1. ordered Hg<sub>0.5</sub>Cd<sub>0.5</sub>S in Pna2<sub>1</sub>: r²SCAN+rVV10 bulk modulus B<sub>0</sub> 62 GPa
2. MgHg2ZnS4 in Pmn21: r2SCAN meta-GGA bulk modulus B<sub>0</sub> 63 GPa